First-principles data

As measured, bulk GeBiSbTe4 (trigonal, R-3m) has a band gap of 0.2 eV. Calculations on a sheet of GeBiSbTe4 [R3m] (2 ML) with r2SCAN+rVV10 (remark: doubtful: so small a gap may close between the k-points) yield a calculated energy band gap of 0.04 eV.